Simulation summary

Formula & System & Theory & Remark & Result \\
\hline
C impurity at the bcc W Σ5 (310)[001] symmetric tilt GB & at interstitial sites, 6.3 atoms nm⁻² of solute & PBEsol + spin-orbit coupling + Landauer transport & the same calculation in r2SCAN missed its lab check on pure metals' clean boundaries; the solute changed the boundary's structure; may not be converged & additional specific resistance due to the solute 1.21 fΩ m²; ASR (area-specific resistance) 2.45 fΩ m²; mean probability of electron backscattering at the interface 66.4 %; area-normalised Landauer conductance, G/A 0.2707 ×10¹⁵ S/m² \\
Cl impurity at the hcp Ru (10$\bar{1}$3)[1$\bar{2}$10] symmetric tilt GB & Ru-site substitution, solute areal density 2.25 nm⁻² & LAK + Landauer transport & the same calculation in r2SCAN missed its lab check on pure metals' clean boundaries; may not be converged & additional specific resistance due to the solute 0.163 fΩ m²; ASR (area-specific resistance) 0.482 fΩ m²; mean probability of electron backscattering at the interface 45.9 %; area-normalised Landauer conductance, G/A 0.9538 ×10¹⁵ S/m² \\
carbon-containing Σ = 5 (001) twist boundary in face-centred cubic Ir & at interstitial sites, 1.35 atoms nm⁻² of solute & r2SCAN + Landauer transport & this method missed its lab check on pure metals' clean boundaries; may not be converged & additional specific resistance due to the solute 0.001 fΩ m²; ASR (area-specific resistance) 0.605 fΩ m²; mean probability of electron backscattering at the interface 55.1 %; area-normalised Landauer conductance, G/A 0.9108 ×10¹⁵ S/m² \\
Ta at the Σ9 (111)/(-1-15)[1-10] asymmetric tilt grain boundary in fcc Cu & Cu-site substitution, solute areal density 3.01 nm⁻² & PBEsol + Landauer transport & the same calculation in r2SCAN missed its lab check on pure metals' clean boundaries; a lower structure may exist; the solute changed the boundary's structure; may not be converged & additional specific resistance due to the solute 0.301 fΩ m²; ASR (area-specific resistance) 0.445 fΩ m²; average electron reflection coefficient, incident from the (111) grain 32.8 %; average electron reflection coefficient, incident from the ($\bar{1}$$\bar{1}$5) grain 33.9 %; area-normalised Landauer conductance, G/A 0.7495 ×10¹⁵ S/m² \\